Computed values

* Ba3SrMg2P4 [Cm]: vdW-DF3-opt2 volume 29.2 Å³/atom
* Ca2Mg2SnGe [Imma]: r2SCAN+SOC volume 25.6 Å³/atom